First-principles data

compound & system & method & remark & result \\
\hline
bare Rh(111) & reaction Hf(NMe2)4 → Hf(NMe2)3* + NMe2* (dissociative adsorption), 0.99 nm² cell & r²SCAN+rVV10 & crowded by its periodic images; r2SCAN+rVV10's magnetism here may be an artefact & transition-state interatomic distance of the Hf–N bond broken in the reaction 2.71 angstrom; lower bound on the imaginary frequency of the transition state 60 cm^-1 \\
monolayer h-BN & reaction HfCl4 → HfCl3* + Cl* (dissociative adsorption), 1.35 nm² cell & r²SCAN+rVV10 & the saddle may be that of another motion & TS bond length of the new Hf-N bond 2.43 angstrom; TS bond length of the new Cl-B bond 2.01 angstrom; saddle-point distance R(Hf···Cl) of the bond broken in the reaction 4.32 angstrom \\
clean W(110) & reaction Hf(NMe2)4 → Hf(NMe2)3* + NMe2* (Hf(NMe2)4 = tetrakis(dimethylamido)hafnium), in-plane cell area 1.13 nm² & r²SCAN+rVV10 & - & Hf–N separation at the saddle point for the bond that breaks 2.85 angstrom; lower bound on the imaginary frequency of the transition state 31 cm^-1 \\